[PET-MAD-S 1.6 (machine-learned potential)] NbW4Mo5 [P4/mmm]: elastic constant C44 = 86.80 GPa, Poisson's ratio (Hill average) = 0.300, longitudinal speed of sound in a polycrystal = 4.942 km/s, transverse speed of sound in a polycrystal = 2.639 km/s, elastic Debye temperature = 347.9 K
[MEAM (force field)] tetragonal Pt8V [#139]: elastic constant C44 = 90.93 GPa, Poisson's ratio (Hill average) = 0.368, longitudinal speed of sound in a polycrystal = 4.434 km/s, transverse speed of sound in a polycrystal = 2.026 km/s, elastic Debye temperature = 276.6 K